* TiCuSi₂ (P4/nmm, no. 129): HSE06 heat of formation -0.44 eV atom⁻¹